- tetragonal AlNi12Si3 (space group P4/mmm): AM05 density of states N(E) averaged over approximately EF ± 0.4 eV 0.816 states/eV per atom
- triclinic Au6TiY (space group P1), P1 chemical order, 67% hetero-pairs: SG4 density of states N(E) averaged over approximately EF ± 0.4 eV 0.520 states/eV per atom
- trigonal Ge3Si2C (space group P3m1), -1% biaxial strain parallel to (10-10): DFT (PBEsol) density of states N(E) averaged over approximately EF ± 0.4 eV 0.152 states/eV per atom, total energy per atom referenced to zero strain 2.355 meV per atom, average of the two in-plane principal stresses (tension taken as positive) -2.081 GPa
- orthorhombic Ag2MgTeSe4 (space group Imma), (010) plane strained biaxially by +1%, remaining dimensions unchanged: hybrid DFT (HSE06) density of states N(E) averaged over approximately EF ± 0.4 eV 0.141 states/eV per atom
- Pd4Co4Si3Ge (space group I4mm), on the lattice of Pd4Pt4Si3Ge: hybrid DFT (HSE06) density of states N(E) averaged over approximately EF ± 0.4 eV 0.355 states/eV per atom, spin polarisation of the electronic states near the Fermi level -13.46 %, largest single-site spin moment (m_max) 1.671 Bohr magnetons
- TiMnCo4Pb2 (space group P4/nmm): DFT (LDA) density of states N(E) averaged over approximately EF ± 0.4 eV 0.686 states/eV per atom, spin polarisation of the electronic states near the Fermi level -2.88 %, largest single-site spin moment (m_max) 3.248 Bohr magnetons
- orthorhombic Ga2IrO6 (space group Pnnm), +2% [100] uniaxial strain, lateral dimensions fixed: DFT (r2SCAN) density of states N(E) averaged over approximately EF ± 0.4 eV 0.464 states/eV per atom, total energy per atom referenced to zero strain 1.617 meV per atom, axial stress under uniaxial loading (tensile positive) 2.738 GPa
- monoclinic WCrN2 (space group Cm), (001) plane strained biaxially by -2.25%, remaining dimensions unchanged: DFT (PBEsol) density of states N(E) averaged over approximately EF ± 0.4 eV 0.485 states/eV per atom, largest single-site spin moment (m_max) 1.810 Bohr magnetons, average of the two in-plane principal stresses (tension taken as positive) -18.68 GPa
- tetragonal Bi3Ba6O2 (space group I4/mmm): DFT (r2SCAN) density of states N(E) averaged over approximately EF ± 0.4 eV 0.688 states/eV per atom, Voigt–Reuss–Hill shear modulus 14.06 GPa, VRH Young's modulus 36.83 GPa, stiffness matrix element C11 45.59 GPa, stiffness matrix element C12 30.12 GPa, stiffness matrix element C13 20.85 GPa
- tetragonal FeCd2O3Cl (space group P4/nmm): rev-vdW-DF2 density of states N(E) averaged over approximately EF ± 0.4 eV 0.473 states/eV per atom, spin polarisation of the electronic states near the Fermi level -67.33 %, largest single-site spin moment (m_max) 3.377 Bohr magnetons
- orthorhombic NiSbO2 (space group C222_1), NM calculation: DFT (r2SCAN) density of states N(E) averaged over approximately EF ± 0.4 eV 0.622 states/eV per atom, total energy relative to the FM-initialised calculation 564.2 meV per Ni atom
- orthorhombic MoNb2HfS8 (space group Imm2): DFT (LDA) density of states N(E) averaged over approximately EF ± 0.4 eV 0.642 states/eV per atom